{"formula": "BaMgO2", "sg": "Pnma", "case": "(001) surface, 12.0 Å film", "xc": "vdW-DF", "ionization potential [eV]": 4.5}